First-principles data

formula  space group  functional  result
Ba2InO3Br  P4/nmm, No. 129  DFT (r2SCAN)  electron DOS effective mass 0.38 m0; N_c at room temperature 6e+18 cm⁻³; E_CB2 − E_CB1 0.15 eV; m_h 0.95 m0; m*_DOS,h 2.2 m0; 300 K effective density of valence-band states N_V 8.4e+19 cm⁻³
SrLaCuTe2Se  Cmcm, No. 63  r2SCAN+rVV10  first-order pressure coefficient of the electronic gap -42.1 meV/GPa; computed dE_g/d ln V 1.94 eV; computed volume deformation potential of the minimum direct band gap 1.01 eV; incompressibility K 46.0 GPa
ScCo6Zn6 intermetallic  Immm, No. 71  DFT (r2SCAN)  electronic density of states at the Fermi level N(E_F) 0.33 per eV per atom
MnFe5  Cm  DFT (r2SCAN)  mean Bader effective charge Q_B of Mn 0.20 e; mean Bader effective charge Q_B of Fe -0.04 e
Ag2Bi  Fd-3m  DFT (r2SCAN)  Ag-4d N(E_F) per eV per Ag atom 0.031; Bi-6s N(E_F) per eV per Bi atom 0.024; Bi-6p N(E_F) per eV per Bi atom 0.53
C8H18N8O4S2  P2_1/c, No. 14  r2SCAN+rVV10  hull distance 70 meV per atom; atomisation energy per atom 4.41 eV/atom; ρ 1.59 g cm⁻³
rubidium iridium cadmium hydride RbIrCdH6  P312, No. 149  r2SCAN shifted to the HSE06 gap  E_onset (direct absorption, α = 1/μm) 4.29 eV; computed offset of the absorption onset above the band gap 0.43 eV; E_onset (direct absorption, α = 10/μm) 4.90 eV; coefficient of direct absorption for 589 nm light 0.00 per μm; ideal solar cell efficiency η (thickness L = 0.5 μm, direct absorption) 0.0 %
cesium thallium beryllium bromide CsTlBeBr4  P2_1/m, No. 11  r2SCAN+rVV10  average QTAIM atomic volume of Cs 38.4 Å^3; average QTAIM atomic volume of Tl 30.5 Å^3; average QTAIM atomic volume of Be 2.1 Å^3; average QTAIM atomic volume of Br 38.1 Å^3
Sr3Zn4Sn2 intermetallic  C2/m, No. 12  DFT (r2SCAN)  formation energy from the elements -0.48 eV/atom
potassium sodium lithium iodide K2Na3LiI6  C2/m, No. 12  r2SCAN+rVV10  formation energy from the elements -1.50 eV/atom
CaLa2Mg9  R-3m  DFT (r2SCAN)  reflectance dip wavelength 520 nm; reflectivity at the dip 63 %
RbGeBr2F  P2_1/m, No. 11  r2SCAN+SOC  SOC-induced valence-band spin splitting 0.00 meV; valence-band spin-splitting constant 0.00 eV Å; spin-orbit-induced spin splitting in the conduction band 0.00 meV; coefficient α of the linear-in-k spin splitting in the conduction band 0.00 eV Å
Ra2ScO3Cl  P4/nmm, No. 129  DFT (r2SCAN)  valence-band hole effective mass within the ab plane 1.9 m0
Sc6Rh5Ag intermetallic  Immm, No. 71  DFT (r2SCAN)  average QTAIM atomic volume of Sc 10.4 Å^3; average QTAIM atomic volume of Rh 24.0 Å^3; average QTAIM atomic volume of Ag 22.4 Å^3
cesium gallium plutonium chloride CsGaPu2Cl8  P2/m, No. 10  r2SCAN+rVV10  hull distance 112 meV per atom; atomisation energy per atom 3.95 eV/atom; ρ 4.67 g cm⁻³; formation energy per atom including spin-orbit coupling -2.119 eV/atom
Ag2HfSn intermetallic  P4/mmm, No. 123  DFT (r2SCAN)  ρ × λ (worst axis) 29.5 ×10⁻¹⁶ Ω m²